Calculated properties

Compound  Symmetry  Theory  Cell length a [Å]  Length of lattice vector c [Å]  lab value
Nd3Ni13B2  P6/mmm  PBE+D3  4.978  10.835  a = 5.026, c = 10.959 Å (298 K)